Computed values

crystal, space group, case, functional, remark, result, experiment
tetragonal Tb2Ba3O5Cl2, "I4/mmm, No. 139", -, HSE06 hybrid DFT, 4f levels left out, calculated least direct gap 4.98 eV, -
chalcopyrite CuTlS2, "I-42d, No. 122", -, r2SCAN meta-GGA, -, net magnetic moment 0.0 μB per atom, -
orthorhombic Bi2Pd3La3Sb, "Cmc21, No. 36", spin polarisation off, r2SCAN meta-GGA, -, formation energy -1.1 eV per atom, -
tetragonal MnCuK2F6, "P4/mbm, No. 127", -, r2SCAN+U, -, net magnetic moment 0.4 μB per atom, -
monoclinic TlCs2SbI6, "C2/m, No. 12", -, r2SCAN meta-GGA, -, density 4.54 g/cm³; energy above competing phases 18 meV/atom; cohesive energy 2.39 eV/atom, -
RbNaCdSe2, P3m1, -, r2SCAN meta-GGA, -, volume 30 Å³ per atom, -
tetragonal diiron arsenide (Fe2As), "P4/nmm, No. 129", -, r2SCAN+rVV10, -, formation energy 0.0 eV per atom, -
trigonal CrScBr6, "P-31c, No. 163", -, r2SCAN+rVV10, -, spin polarisation of a current along its best direction 0.0 %; largest altermagnetic splitting 0.00 eV; mean altermagnetic splitting 0.000 eV, -
monoclinic MgTm4S7, "Cm, No. 8", -, r2SCAN meta-GGA, -, density 6.03 g/cm³; energy above competing phases 31 meV/atom, -
tetragonal Ni8MnSb, "P4/m, No. 83", -, DFT (PBE), -, largest atomic moment 3.14 μB; magnetisation 0.00 T; size of the spin polarisation at Fermi level 0.0 %; lead of parallel spins over the best other order -24 meV per magnetic atom, -
hexagonal AlBe4Cr, "P63mc, No. 186", -, DFT (PBEsol), -, density 3.39 g/cm³; states at Fermi level 0.37 per eV per atom, -
monoclinic CoNaSi2O6, "C2/c, No. 15", -, r2SCAN meta-GGA, -, formation energy -2.4 eV per atom, -
rhombohedral H30Si14C6O25, "R-3, No. 148", -, r2SCAN meta-GGA, -, calculated least direct gap 7.31 eV, -
Cs5AuSn4, I-4, -, r2SCAN meta-GGA, -, net magnetic moment 0.0 μB per atom, -
rhombohedral LiNa4F5, "R-3m, No. 166", -, r2SCAN meta-GGA, -, density 2.85 g/cm³; cohesive energy 4.00 eV/atom, -
tetragonal PdFe6LiN2, "P42/mmc, No. 131", -, r2SCAN meta-GGA, -, density 7.14 g/cm³; cohesive energy 4.49 eV/atom; states at Fermi level 0.478 per eV per atom, -
hexagonal LaCsI3, "P63/mmc, No. 194", -, r2SCAN+rVV10, -, net magnetic moment 0.0 μB per atom, -
tetragonal Na3BF4I2, "I-42m, No. 121", -, DFT (PBE), -, formation energy -2.3 eV per atom, -
orthorhombic PtFe6LiN2, "Immm, No. 71", -, r2SCAN meta-GGA, -, density 8.44 g/cm³; energy above competing phases 52 meV/atom; cohesive energy 4.67 eV/atom; states at Fermi level 0.28 per eV per atom, -
tetragonal CrLa3N5, "I4/mcm, No. 140", -, r2SCAN meta-GGA, -, net magnetic moment 0.0 μB per atom, -
Mo5As4, I4/m, -, r2SCAN meta-GGA, -, net magnetic moment 0.0 μB per atom, -
rhombohedral AcBa2SbO6, "R-3, No. 148", -, HSE06 hybrid DFT, -, formation energy -2.6 eV per atom, -
triclinic Cs3NiO5C, "P-1, No. 2", -, r2SCAN+U, -, calculated least direct gap 1.73 eV, -
copper monobromide-IV, -, -, r2SCAN+rVV10, -, formation energy -0.3 eV per atom, CuBr (F-43m): formation enthalpy = -104.6 kJ/mol (298 K)